r2SCAN+rVV10 gives KCr3O8 (C2/m) a rigidity modulus of 24 GPa and a Young's modulus (Y) of 60 GPa.

PBE predicts that Li₅NiN₂ (P-3m1) has a rigidity modulus of 35 GPa and a Young's modulus (Y) of 86 GPa.

r2SCAN predicts that V3CrSi8 (C222) (no spin) has a rigidity modulus of 144 GPa and a Young's modulus (Y) of 346 GPa.

r2SCAN predicts that NaBC5 (Pm) has a rigidity modulus of 81 GPa and a Young's modulus (Y) of 199 GPa.

r2SCAN predicts that V2CoB2 (P4/mbm) has a rigidity modulus of 211.3 GPa and a Young's modulus (Y) of 504 GPa.

PBE gives Si₃B₇C₃P₇ (R3m) a rigidity modulus of 157 GPa and a Young's modulus (Y) of 362 GPa.

r2SCAN+rVV10 predicts that Cs₅S₂Cl (Pna2₁) has a rigidity modulus of 6.4 GPa and a Young's modulus (Y) of 16.6 GPa.

r2SCAN gives CsCu₃O₄ (P4/mmm) a rigidity modulus of 24 GPa and a Young's modulus (Y) of 63 GPa.

PBE gives DyGa (Cmcm) a rigidity modulus of 41 GPa and a Young's modulus (Y) of 102 GPa.

r2SCAN+U predicts that FeOs₂O₆ (C2) has a rigidity modulus of 120 GPa and a Young's modulus (Y) of 311 GPa.

r2SCAN+rVV10 gives K₃LuV₂O₈ (P-3m1) a rigidity modulus of 32 GPa and a Young's modulus (Y) of 80 GPa.

r2SCAN+rVV10 gives Sr(N₃)₂ (strontium diazide) (Fddd) a rigidity modulus of 20 GPa and a Young's modulus (Y) of 52 GPa.

r2SCAN+rVV10 predicts that Li₂SnF₆ (lithium hexafluorostannate) (P-31m) has a rigidity modulus of 45 GPa and a Young's modulus (Y) of 111 GPa.

r2SCAN predicts that NbFeCoZn (F-43m) has a rigidity modulus of 84 GPa and a Young's modulus (Y) of 214 GPa.

r2SCAN predicts that EuIr2B2 (Fddd) has a rigidity modulus of 68 GPa and a Young's modulus (Y) of 182 GPa.

r2SCAN+U predicts that orthorhombic perovskite yttrium orthocobaltite has a rigidity modulus of 111 GPa and a Young's modulus (Y) of 285 GPa.

r2SCAN gives ScCuBeP₂ (P3m1) a rigidity modulus of 65 GPa and a Young's modulus (Y) of 163 GPa.

r2SCAN gives MgFeGe (P4/nmm) a rigidity modulus of 46.1 GPa and a Young's modulus (Y) of 117 GPa.

r2SCAN predicts that SrMg2Bi2 (P-3m1) has a rigidity modulus of 26 GPa and a Young's modulus (Y) of 62 GPa.

r2SCAN predicts that ScCuZn (Amm2) has a rigidity modulus of 55 GPa and a Young's modulus (Y) of 141 GPa.

PBE gives Ruddlesden-Popper distrontium titanate a rigidity modulus of 74.5 GPa and a Young's modulus (Y) of 187 GPa.

r2SCAN gives Zr₂Al₂C₃ (R-3m) a rigidity modulus of 140 GPa and a Young's modulus (Y) of 338 GPa.

r2SCAN predicts that GdLuCu₂Ge₂ (P3m1) has a rigidity modulus of 60 GPa and a Young's modulus (Y) of 148 GPa.

r2SCAN predicts that Cr₂Be₃Ga (R-3m) (without spin polarization) has a rigidity modulus of 155 GPa and a Young's modulus (Y) of 363 GPa.